r²SCAN with half a core hole gives an O atom (of a hydroxyl; neighbours Ga at 1.88 Å (which has 4 O), In at 2.18 Å (6 O); H at 0.969 Å; 0.97 Å from the defect) at interstitial H (charge +1; as a hydroxyl; nearest metals Ga at 2.4 Å, In at 2.6 Å, Zn at 2.7 Å, Ga at 2.9 Å and Zn at 3.4 Å) in low-density a-InGaZnO$_4$ model with ρ = 5.24 g·cm⁻³ (remark: such values missed their lab check; a learned potential made the glass) a shift in the O K-edge absorption threshold with respect to the same atom without the defect of 2.72 eV and an O K-edge XAS spectral centroid relative to that of the same atom in the absence of the defect of 1.43 eV.
LAK with a full core hole on r²SCAN geometries predicts that an O atom (neighbours Ga at 1.85 Å (which has 4 O), Zn at 2.01 Å (3 O), Zn at 2.07 Å (5 O), Ga at 2.13 Å (5 O); 2.76 Å from the defect) at an O vacancy (charge 0; the missing O was bonded to 1 Ga and 3 Zn; nearest metals Zn at 1.7 Å, Zn at 1.7 Å, Zn at 1.9 Å, Ga at 2.1 Å and Ga at 3.3 Å) in amorphous multicomponent oxide with In, Ga and Zn cations in a mole ratio of 1:3:6 (remark: such values missed their lab check; a learned potential made the glass) has a shift in the O K-edge absorption threshold with respect to the same atom without the defect of -0.17 eV and an O K-edge XAS spectral centroid relative to that of the same atom in the absence of the defect of -0.19 eV.